First-principles data

CoSi in P213, randomly placed C atoms on Si sites, 6.2 per 100 lattice sites, or 12% of the Si sites | PBEsol | typical C–C nearest-neighbor distance 3.10 Å | typical shortest C–Si distance for each C atom 2.58 Å | typical shortest C–Co distance for each C atom 1.94 Å | typical Si–Si nearest-neighbor distance 2.65 Å | typical shortest Si–Co distance for each Si atom 2.25 Å | typical Co–Co nearest-neighbor distance 2.54 Å